| Formula | Space group | Case | Functional | Remark | Result |
|---|---|---|---|---|---|
| IrAlO$_{4}$ | Pmmn | - | TM | - | N(E) within ~0.4 eV of E$_{F}$ 0.336 states/eV per atom |
| Lu$_{2}$Br$_{5}$ | P2$_{1}$/m | -1.5% uniaxial strain along [010] | HISS | doubtful: the average over energy may be far from the value at the Fermi level itself, and can even change the other way | N(E) within ~0.4 eV of E$_{F}$ 0.344 states/eV per atom |
| Mg$_{4}$La$_{2}$AuAg | Amm2 | +1.2% biaxial strain in the (010) plane | PBEsol | - | N(E) within ~0.4 eV of E$_{F}$ 0.664 states/eV per atom; E(ε) − E(0) 1.055 meV per atom; mean in-plane stress σ$_{∥}$ (positive = tensile) 0.607 GPa |
| TiAl$_{2}$ | I4$_{1}$/amd | +2% biaxial strain in the (001) plane | TPSS | - | N(E) within ~0.4 eV of E$_{F}$ 0.464 states/eV per atom |
| gamma-brass Au$_{9}$In$_{4}$ | - | -1.5% biaxial strain in the (001) plane | PBEsol | - | N(E) within ~0.4 eV of E$_{F}$ 0.215 states/eV per atom; E(ε) − E(0) 4.342 meV per atom; mean in-plane stress σ$_{∥}$ (positive = tensile) -2.346 GPa |
| TiFe$_{2}$In | P4/mmm | spins parallel | HSE06 | - | N(E) within ~0.4 eV of E$_{F}$ 0.373 states/eV per atom; spin polarisation of the electronic states near the Fermi level -28.87 %; largest single-site spin moment (m$_{max}$) 2.791 μ_B |
| Si4CSn2Ge | P1 | - | optPBE-vdW | - | N(E) within ~0.4 eV of E$_{F}$ 0.278 states/eV per atom |
| VMo$_{2}$TaSe$_{8}$ | P3m1 | - | r²SCAN+rVV10 | doubtful: the average over energy may be far from the value at the Fermi level itself, and can even change the other way | N(E) within ~0.4 eV of E$_{F}$ 0.199 states/eV per atom |
| WTiCo8Al2 | P3m1 | - | HSE06 | - | N(E) within ~0.4 eV of E$_{F}$ 0.440 states/eV per atom; spin polarisation of the electronic states near the Fermi level -17.92 %; largest single-site spin moment (m$_{max}$) 1.970 μ_B |
| CoNi$_{2}$Ag$_{3}$Pt$_{6}$ | Pm | - | PBEsol | - | N(E) within ~0.4 eV of E$_{F}$ 1.156 states/eV per atom; spin polarisation of the electronic states near the Fermi level -24.72 %; largest single-site spin moment (m$_{max}$) 1.976 μ_B |
| dimanganese boride | Fddd | +1.2% shear strain between [001] and [100] | r²SCAN | - | N(E) within ~0.4 eV of E$_{F}$ 0.934 states/eV per atom; E(ε) − E(0) 0.700 meV per atom; τ 2.163 GPa |
| CoGaGe | Pnma | - | LDA | - | N(E) within ~0.4 eV of E$_{F}$ 0.598 states/eV per atom |
| RbFeI$_{3}$ | P6$_{3}$/mmc | spins 90° spiral | PBEsol | - | N(E) within ~0.4 eV of E$_{F}$ 0.742 states/eV per atom; largest single-site spin moment (m$_{max}$) 3.291 μ_B; total energy with respect to the ferromagnetically initialised state 8.719 meV per Fe atom |
| Mn$_{5}$Ga$_{2}$Ge | I$\bar{4}$m2 | - | PBEsol | not the ground state | N(E) within ~0.4 eV of E$_{F}$ 1.035 states/eV per atom; largest single-site spin moment (m$_{max}$) 2.495 μ_B |
| VFe$_{2}$C | Pna2$_{1}$ | - | r²SCAN | doubtful | N(E) within ~0.4 eV of E$_{F}$ 0.609 states/eV per atom; spin polarisation of the electronic states near the Fermi level -34.85 %; largest single-site spin moment (m$_{max}$) 2.345 μ_B |
| Zr$_{2}$WReS$_{8}$ | Pmm2 | - | GFN1-xTB (tight binding) | doubtful: it relaxed to a cell whose proportions differ from the given one's by over 8% | N(E) within ~0.4 eV of E$_{F}$ 0.524 states/eV per atom |
| Sn2GeC5 | Imm2 | - | r²SCAN+SOC | - | N(E) within ~0.4 eV of E$_{F}$ 0.249 states/eV per atom |
| MgMoF$_{6}$ | P$\bar{3}$1c | -1.6% biaxial strain in the (0001) plane | PBEsol | - | N(E) within ~0.4 eV of E$_{F}$ 0.507 states/eV per atom; spin polarisation of the electronic states near the Fermi level 99.99 %; largest single-site spin moment (m$_{max}$) 1.244 μ_B; E(ε) − E(0) 0.686 meV per atom; mean in-plane stress σ$_{∥}$ (positive = tensile) -0.697 GPa |
| Nb$_{2}$CrMn$_{3}$Ni$_{6}$ | C2/m | on the lattice of Nb2CrMn3Ru6 | PBEsol | - | N(E) within ~0.4 eV of E$_{F}$ 1.107 states/eV per atom; spin polarisation of the electronic states near the Fermi level -19.84 %; largest single-site spin moment (m$_{max}$) 3.579 μ_B |
| Mn$_{4}$FeRu$_{3}$Ni$_{4}$Ga$_{4}$ | P$\bar{4}$3m | +1.5% uniaxial strain along [111] | HSE06 | - | N(E) within ~0.4 eV of E$_{F}$ 0.331 states/eV per atom; spin polarisation of the electronic states near the Fermi level 10.85 %; largest single-site spin moment (m$_{max}$) 3.972 μ_B |
| Pt$_{10}$NiPd | P2/m | - | HSE06 | - | N(E) within ~0.4 eV of E$_{F}$ 0.665 states/eV per atom; spin polarisation of the electronic states near the Fermi level -2.93 %; largest single-site spin moment (m$_{max}$) 1.521 μ_B |
| 4Ha-tantalum diselenide | - | - | r²SCAN+D3(BJ) | - | N(E) within ~0.4 eV of E$_{F}$ 0.636 states/eV per atom |
| Co$_{6}$HfTiNbSi$_{6}$ | Fmm2 | - | TM | - | N(E) within ~0.4 eV of E$_{F}$ 0.539 states/eV per atom |
| Ni$_{3}$AuSn$_{2}$ | P6$_{3}$/mmc | -0.75% biaxial strain in the (0001) plane | vdW-DF2 | - | N(E) within ~0.4 eV of E$_{F}$ 0.520 states/eV per atom |